Calculations on the point defect V_{Rh}^× in ScRhNi2B (No. 123) (supercell of 30 atoms) with r2SCAN meta-GGA yield an average outward displacement of the defect's nearest neighbors of -1.066 Å and a maximum displacement of a host atom from its unrelaxed position of 1.066 Å.
Calculations on MnFeCo6Ga4 (I4/mmm) with PBEsol+DMFT yield a largest local d moment surviving at long times in the paramagnet of 3.343 μ_B and a largest instantaneous d-electron local moment of 3.546 μ_B.
With r2SCAN meta-GGA, we obtain for V4MoSn (Amm2) an electronic density of states near the Fermi level (within about 0.4 eV) of 0.861 states/eV per atom and a mixing energy relative to Mo5Sn and V5Sn in the Cmmm structure of -58.82 meV/atom.
Calculations on a (101)-oriented surface of NbCo3Al2 (No. 123) (10.6 Å thick layer) with r²SCAN+rVV10 yield a specific surface energy of 3.21 J/m2.
Calculations on a (100)-oriented surface of Au3Cu7 (No. 12) (13.3 Å thick layer) with HSE06 hybrid DFT yield an electron work function of 4.54 eV.
Calculations on a (001)-oriented surface of orthorhombic inverse perovskite Sr3SiO (3.5 Å thick layer) with HSE12s yield an E_vac − E_VBM of 2.51 eV.
Calculations on the point defect V_{Mn}^× in MnIr2Co (No. 123) (supercell of 32 atoms) with HSE06 hybrid DFT yield a total spin moment ms of the cell of 41.39 μ_B and a largest single-site spin moment (m_max) of 3.913 μ_B.
With r²SCAN+SOC, we obtain for the point defect Hf_{Ta} (site 2 of 2) in Ta3Ti2VC6 (No. 2) (1/6 substitution) an electronic density of states near the Fermi level (within about 0.4 eV) of 0.337 states/eV per atom.